r2SCAN meta-GGA gives K4MgPu3O12 [Im-3m] a Pu spin moment magnitude (with SOC) of 1.84 Bohr magnetons and a total spin magnetization with SOC of 5.65 μB per formula unit. r2SCAN+rVV10 gives C$_{11}$H$_{9}$N$_{5}$O$_{8}$ [Cc] a first-neighbor distance r(H–O) of 0.98 Å, a first-neighbor distance r(H–N) of 1.01 Å, a first-neighbor distance r(C–H) of 1.08 Å, a first-neighbor distance r(O–N) of 1.23 Å, a first-neighbor distance r(C–O) of 1.24 Å and a first-neighbor distance r(C–N) of 1.34 Å. r2SCAN meta-GGA predicts that Ag$_{8}$Bi$_{3}$Ca [P3m1] has a number of 4d electrons per silver atom in filled states of 9.9, a barycentre of the filled part of the Ag 4d band referenced to the Fermi energy of -4.85 eV, a number of 6s electrons per bismuth atom in filled states of 2.0, a barycentre of the filled part of the Bi 6s band referenced to the Fermi energy of -10.89 eV, a number of 6p electrons per bismuth atom in filled states of 3.6 and a barycentre of the filled part of the Bi 6p band referenced to the Fermi energy of -2.95 eV. r2SCAN+U predicts that FO$_{5}$V$_{3}$ [P2/m] has a m$_{h}$* along b of 3.1 mₑ, a m$_{h}$* at 17° from [101] of 3.4 mₑ and a hole effective mass at 33° from the a axis of 12 mₑ.